First-principles data

Br5 Cl1 Cs2 Sn1 in I4mm by r²SCAN → density 4.196 g/cm³, mean distance to the nearest neighbour 2.864 Å, lattice constant a 7.703 Å, lattice constant c 10.93 Å, mean distance from the Sn site to its 6 nearest neighbours 2.601 Å